{"compound": "hydroxylated monoclinic ZrO2(-111), with 4.5 bridging OH per nm²", "system": "reaction Ru(tmm)(CO)3 → Ru(tmm)(CO)2* + CO (Ru(tmm)(CO)3 = tricarbonyl(trimethylenemethane)ruthenium) at a full inhibitor layer of ethanol (bound by EtOH + OH* → C2H5O* + H2O; 4.5 per nm²), 1.33 nm² cell", "method": "r2SCAN+rVV10", "remark": "not checked against measurements; other bonds change too", "reaction energy (from the separated reactants to the adsorbed products) [eV]": 2.39, "reaction energy (from the separated reactants to the separated products) [eV]": 1.62}
{"compound": "non-crystalline Si3N4 with 4.3 surface NH2 and 4.3 surface NH per square nanometer", "system": "bis(ethylcyclopentadienyl)ruthenium adsorbed on a full inhibitor layer of 1,2-ethanedithiol (bound by ethanedithiol + NH2* → C2H5S2* + NH3; 3.4 per nm²), less one molecule per cell,, cell footprint 1.16 nm²", "method": "rev-vdW-DF2//r2SCAN+rVV10", "remark": "not checked against measurements; one patch of a glass that a learned potential made; the reference layer relaxed to a lower form; the slab has a lower form", "molecular adsorption energy (negative if bound) [eV]": -0.79}
{"compound": "clean TiN(100)", "system": "H2 adsorbed on a full inhibitor layer of CF3COOH (bound by CF3COOH → C2O2F3* + ½ H2; 5.6 per nm²), surface cell area 1.78 nm², p = 10 Pa", "method": "transition-state theory on optB88-vdW//r2SCAN+rVV10", "remark": "r2SCAN+rVV10 missed its lab check on layers' densities and losses", "log10 of the equilibrium fractional coverage by the intact molecule, ignoring reactions (250 °C)": -6.2}
{"compound": "amorphous Ta2O5 with 4.7 OH per nm²", "system": "reaction [C4H9S]* + MoCl5 → Cl* + [C4H9S]MoCl4 at a full inhibitor layer of butanethiol (bound by BuSH + OH* → C4H9S* + H2O; 3.1 per nm²), less one molecule per cell,, 1.27 nm² cell", "method": "rev-vdW-DF2//r2SCAN+rVV10", "remark": "not checked against measurements; one patch of a glass that a learned potential made; the slab has a lower form", "transition-state energy (relative to the separated reactants) [eV]": -1.26, "activation barrier (from the adsorbed state) [eV]": 0.12, "reaction energy (from the separated reactants to the adsorbed products) [eV]": -1.32, "reaction energy (from the separated reactants to the separated products) [eV]": -0.61}
{"compound": "hydroxylated SiO2(101) in the α-cristobalite phase with 4.9 single (Q³) silanol sites per nm²", "system": "reaction Ru(PhEt)(Et-chd) → Ru(PhEt)* + Et-chd (with further changes of bonds; Ru(PhEt)(Et-chd) = (1-ethyl-1,4-cyclohexadiene)(ethylbenzene)ruthenium), surface cell area 1.63 nm², p = 10 Pa", "method": "transition-state theory on HSE06-D3(BJ)//r2SCAN+rVV10", "remark": "r2SCAN+rVV10 missed its lab check on sticking probabilities; a lower path may exist; other bonds change too; the saddle covers only part of the step; the saddle may be that of another motion; with estimated vibrations", "log10 of the net rate per site in s⁻¹, ignoring competing reactions (150 °C)": -14.4, "log10 of the net rate per site in s⁻¹, ignoring competing reactions (250 °C)": -12.1, "log10 of the net rate per site in s⁻¹, ignoring competing reactions (350 °C)": -10.4, "log10 of the net rate per site in s⁻¹, ignoring competing reactions (450 °C)": -9.3}
{"compound": "bare Cu(100) surface", "system": "reaction Hf(NMe2)4 → Hf(NMe2)3* + NMe2* (Hf(NMe2)4 = tetrakis(dimethylamido)hafnium) at a full inhibitor layer of butanethiol (bound by BuSH → C4H9S* + ½ H2; 5.9 per nm²), less one molecule per cell,, surface cell area 1.01 nm², p = 10 Pa", "method": "transition-state theory on rev-vdW-DF2//r2SCAN+rVV10", "remark": "not checked against measurements; a surface atom is drawn up, over an unknown barrier; from a constrained structure, not a true saddle; its electronic state is in doubt; the reference layer relaxed to a lower form; with estimated vibrations", "log10 of the rate constant of the reaction from the adsorbed state in s⁻¹ (250 °C)": -30.8}
{"compound": "bare W(110) surface", "system": "reaction WOCl4 → WOCl4* (between the inhibitors) at a full inhibitor layer of butanethiol (bound by BuSH → C4H9S* + ½ H2; 6.1 per nm²), less one molecule per cell,, cell footprint 1.48 nm²", "method": "r2SCAN+rVV10", "remark": "not checked against measurements; a lower path may exist; its electronic state is in doubt; the inhibitors move aside, over an unknown barrier; the reference layer relaxed to a lower form; the top may be a constrained point on the way into the layer", "transition-state energy (relative to the separated reactants) [eV]": -1.42}
{"compound": "(2×1)-reconstructed Si0.5Ge0.5(100) with each dimer atom capped by one H", "system": "reaction Si-H* + HfCp(NMe2)3 → Si-Hf(C5H5)(NMe2)2* + HNMe2 (HfCp(NMe2)3 = (cyclopentadienyl)tris(dimethylamido)hafnium), surface cell area 1.22 nm², p = 10 Pa", "method": "transition-state theory on r2SCAN+rVV10", "remark": "this method missed its lab check on sticking probabilities; one random arrangement of the alloy; with estimated vibrations", "log10 of the net rate per site in s⁻¹, ignoring competing reactions (150 °C)": -2.0, "log10 of the net rate per site in s⁻¹, ignoring competing reactions (250 °C)": -2.1, "log10 of the net rate per site in s⁻¹, ignoring competing reactions (350 °C)": -2.1, "log10 of the net rate per site in s⁻¹, ignoring competing reactions (450 °C)": -2.1}
{"compound": "bare NiSi(010), in the setting Pnma, whose b is the shortest axis", "system": "reaction Ru(EtCp)2 → C14H17Ru* + H* (by C-H scission; Ru(EtCp)2 = bis(ethylcyclopentadienyl)ruthenium) at a full inhibitor layer of aniline (bound by aniline → C6H6N* + H*; 2.7 per nm²), 1.13 nm² cell", "method": "rev-vdW-DF2//r2SCAN+rVV10", "remark": "not checked against measurements; the slab has a lower form", "reaction energy (from the separated reactants to the adsorbed products) [eV]": -0.48}
{"compound": "clean TiC(100)", "system": "reaction [C4H9S]* + Hf(NMe2)4 → NMe2* + [C4H9S]Hf(NMe2)3 (Hf(NMe2)4 = tetrakis(dimethylamido)hafnium) at a full inhibitor layer of butanethiol (bound by BuSH → C4H9S* + H*; 2.5 per nm²), surface cell area 1.21 nm², p = 10 Pa", "method": "transition-state theory on r2SCAN+rVV10", "remark": "not checked against measurements; from a constrained structure, not a true saddle; the true top may be higher; with estimated vibrations", "Arrhenius activation energy of the reaction from the adsorbed state (250 °C) [eV]": 1.20, "log10 of the prefactor of the reaction from the adsorbed state in s⁻¹ (250 °C)": 9.7, "log10 of the rate constant of the reaction from the adsorbed state in s⁻¹ (250 °C)": -1.8, "log10 of the reaction probability per collision (250 °C)": -13.2}
{"compound": "clean C54-TiSi2(001) surface", "system": "reaction Ru(C6H6)(chd) → C12H13Ru* + H* (by C-H scission; Ru(C6H6)(chd) = (benzene)(1,3-cyclohexadiene)ruthenium), cell footprint 1.57 nm²", "method": "optB88-vdW//r2SCAN+rVV10", "remark": "r2SCAN+rVV10 missed its lab check on barriers; a higher saddle may lie on the way; the slab has a lower form", "transition-state energy (relative to the separated reactants) [eV]": -2.49}
{"compound": "hydroxylated wurtzite ZnO(0001) (5.6 bridging OH/nm²)", "system": "MoCl5 adsorbed on a full inhibitor layer of aniline (bound by aniline + OH* → C6H6N* + H2O; 4.9 per nm²), less one molecule per cell,, cell footprint 1.44 nm²", "method": "r2SCAN+rVV10", "remark": "the adsorbed precursor is ionized, so this holds only at about one per cell; the polar slab has an unscreened field", "shortest distance from the molecule's Cl to an inhibitor's H [Å]": 2.72, "height of the precursor's Mo above the undisturbed layer's top heavy atom [Å]": 1.7, "net Bader charge of the adsorbed molecule [e]": -0.56}
{"compound": "native oxide of Co metal (wurtzite CoO(0001) model, 5.7 bridging OH groups per nm²)", "system": "reaction MoO2Cl2 → MoO2Cl* + Cl* at a full inhibitor layer of butanethiol (bound by BuSH + OH* → C4H9S* + H2O; 5.7 per nm²), less one molecule per cell,, surface cell area 1.40 nm², p = 10 Pa", "method": "transition-state theory on r2SCAN+rVV10", "remark": "not checked against measurements; from a constrained structure, not a true saddle; the top may be a constrained point on the way into the layer; with estimated vibrations", "log10 of the prefactor of the reaction from the adsorbed state in s⁻¹ (400 °C)": 12.2, "log10 of the rate constant of the reaction from the adsorbed state in s⁻¹ (400 °C)": 9.2}
{"compound": "HfO2 (amorphous, 6.7 surface F per nm²)", "system": "reaction [C6H7N]* + HfCl4 → [C6H7N]·HfCl4 at a full inhibitor layer of aniline (bound by aniline → aniline*; 3.3 per nm²), cell footprint 1.19 nm²", "method": "HSE06-D3(BJ)//r2SCAN+rVV10", "remark": "not checked against measurements; an unconfirmed saddle; one patch of a glass that a learned potential made; the slab has a lower form", "activation barrier (from the adsorbed state) [eV]": 0.59}
{"compound": "amorphous MoO3 with 4.1 OH per nm² (a model of molybdenum's native oxide)", "system": "reaction O-H* + Ru(EtCp)2 → O-Ru(EtCp)* + EtCpH (Ru(EtCp)2 = bis(ethylcyclopentadienyl)ruthenium) at a full inhibitor layer of (dimethylamino)trimethylsilane (bound by SiMe3(NMe2) + H* → SiC3H9* + C2H7N; 2.7 per nm²), less one molecule per cell,, 1.46 nm² cell", "method": "r2SCAN+rVV10", "remark": "not checked against measurements; one patch of a glass that a learned potential made", "reaction energy (from the separated reactants to the adsorbed products) [eV]": -0.15, "reaction energy (from the separated reactants to the separated products) [eV]": 1.39}
{"compound": "bare cubic TaN(100), distorted versus amorphous SiO2 with 4.1 OH per nm²", "system": "initial uptake of tricarbonyl(1,3-cyclohexadiene)ruthenium with no inhibitor, p_precursor = 10 Pa", "method": "transition-state theory on r2SCAN+rVV10 (no better than guessing on published processes)", "remark": "this method missed its lab check on sticking probabilities; first steps on ideal surfaces, not a film's selectivity; one patch of a glass that a learned potential made; the limits are for a further step that takes 1 s or no time; the slab has a lower form; this approach missed its lab check on selectivity; uptake on SiO2 may be too low; uptake on TaN(100) may be too high", "lower limit of log10 of the uptake rate on TaN(100) over that on SiO2 (150 °C)": 4.6, "lower limit of log10 of the uptake rate on TaN(100) over that on SiO2 (250 °C)": 4.8, "lower limit of log10 of the uptake rate on TaN(100) over that on SiO2 (350 °C)": 4.9, "upper limit of log10 of the uptake rate on TaN(100) over that on SiO2 (150 °C)": 12.4, "upper limit of log10 of the uptake rate on TaN(100) over that on SiO2 (250 °C)": 13.5, "upper limit of log10 of the uptake rate on TaN(100) over that on SiO2 (350 °C)": 12.0}